- Al1 As2 B2 P1 in #44, under 15 GPa pressure: DFT (r2SCAN) longest P bond length in the first coordination shell 1.919 angstrom, volume strain ε$_{V}$ -9.801 %
- N2 S1 Ti2 in #139: DFT-PBEsol arithmetic mean of the Voigt and Reuss shear moduli 37.10 GPa, Young's modulus E in the Hill approximation 102.6 GPa, single-crystal elastic constant C11 188.8 GPa, single-crystal elastic constant C12 141.9 GPa, single-crystal elastic constant C13 107.5 GPa, single-crystal elastic constant C33 219.3 GPa
- Cu2 Hg1 S1 Se2 Si1 Te1 in #8: r²SCAN+D3(BJ) (remark: doubtful: it includes the strain energy of another functional's geometry) E$_{f}$ -0.33 eV atom⁻¹
- Cd2 Hg1 Se6 Zn3 in #156: r²SCAN+SOC E$_{f}$ -0.69 eV atom⁻¹
- Fr2MoOBr5 in I4mm, on the lattice of Fr2MoOCl5: hybrid DFT (HSE06) softest optical mode frequency at q = 0 (negative if unstable) 17.65 cm^-1
- As1 In4 Sb3 in #121: rSCAN calculated E$_{gap}$ 0.00 eV
- HfPtPdZn in I-4m2: DFT (r2SCAN) atomic volume 15.9 Å³ per atom
- Co4 Rh1 Ta1 in #216: PBEsol+SOC magnetic moment 0.89 μB per atom